{"formula": "the aqueous equilibrium [Ti(H2O)6]³⁺ + C5H7O2⁻ ⇌ [Ti(C5H7O2)(H2O)4]²⁺ + 2 H2O", "case": "ligand, in any protonation state: acetylacetonate", "xc": "r2SCAN-D4/SMD//B3LYP-D4 with 12 explicit outer waters", "remark": "the same calculation in ωB97M-V/SMD missed its lab check; the method's mean absolute error on like measurements is 2.9 log units", "lg K for complex formation at 25 °C": 17.0}